{"formula": "Br1 P1 Zn2", "sg": "I-42d, tetragonal", "xc": "r2SCAN+D3(BJ)-ATM", "E_f [eV/atom]": -0.62}
{"formula": "F4 La1 Lu3 Se4", "sg": "Imm2, orthorhombic", "xc": "GGA-PBEsol", "v_t (polycrystal) [km/s]": 2.445, "Debye temperature from elastic constants [K]": 310.3}